Calculated properties

r²SCAN run on Pt₄CuSe₈ (space group F4̄3m) finished: shear modulus = 28.6 GPa, Young's modulus = 75.1 GPa, Poisson ratio = 0.31, density = 8.58 g/cm³, hydrostatic bulk modulus = 66.6 GPa, universal anisotropy index = 0.33
r²SCAN run on TaYbRa₂O₆ (space group Fm3̄m) finished: mean Bader charge (Ra) = 1.61 e, mean Bader charge (Yb) = 2.14 e, mean Bader charge (Ta) = 2.98 e, mean Bader charge (O) = -1.39 e
r²SCAN run on Au₅Sr (space group R32) finished: mean Bader basin volume (Sr) = 17.6 Å³, mean Bader basin volume (Au) = 23.0 Å³
r²SCAN run on Ru₅CrSc₂B₂ (space group P4/mbm) finished: reflectance (450 nm) = 56 %, reflectance (550 nm) = 59 %, reflectance (633 nm) = 61 %, reflectance (650 nm) = 61 %
r²SCAN run on Mn3Co (space group P4/mmm) finished: interband ε2 (3 eV) = 18, interband ε2 (5 eV) = 6.9
r²SCAN run on Sc4Ir2Si (space group R-3m) finished: permittivity at 633 nm (ε1) = 3.9, permittivity at 633 nm (ε2) = 16
r²SCAN run on Co₅Ca₂Ge₄ (space group Fmmm) finished: theoretical band gap = 0.00 eV
r²SCAN+U run on MoU₃K₄O₁₂ (space group I4/mmm) finished: energy above hull = 76 meV/atom, density = 6.33 g/cm³
r²SCAN run on Na₄PuO₄(OH)₃·2H₂O (space group P1̄) finished: sizes of spin moments (with spin-orbit coupling, Pu) = 0.90 μB, net spin moment (with spin-orbit coupling) = 0.94 μB per formula unit
r²SCAN run on AgMnY₂C (space group P4/mmm) finished: field gradient Vzz (Ag) = 2.08 ×10²¹ V/m², field gradient's asymmetry (Ag) = 0.00, field gradient Vzz (C) = -1.02 ×10²¹ V/m², field gradient's asymmetry (C) = 0.00
r²SCAN run on MnBi₂GeS₆ (space group R3) finished: sizes of spin moments (with spin-orbit coupling, Mn) = 4.15 μB
HSE run on BaCrWO6 (space group C2) finished: theoretical least direct gap = 2.74 eV, theoretical band gap with spin-orbit coupling = 2.70 eV